Compound & Space group & Case & Functional & Remark & Result \\
\hline
adlayer of hfac on Ir(100) & - & 1.86 nm² cell, hfac: hexafluoroacetylacetonate & rev-vdW-DF2 & - & surface work function at 0.5 adsorbates/nm² 6.01 eV; mean Bader charge per adsorbate at 0.5 per nm² -1.02 e; surface work function at 1.1 adsorbates/nm² 6.16 eV; mean Bader charge per adsorbate at 1.1 per nm² -0.99 e; surface work function at 1.6 adsorbates/nm² 6.26 eV; mean Bader charge per adsorbate at 1.6 per nm² -0.97 e \\
ScAl & Pm-3m & free-standing 1.52 nm diameter [100] nanowire, 32 atoms per repeat, as Al16Sc16 & RPBE on rescaled r²SCAN geometries & this method missed its lab check on elements' work functions & work function 3.45 eV \\